Calculated properties

Crystal	Symmetry	Method	CBM effective mass [m_e]
SnSiN2	Cmce	r²SCAN	0.42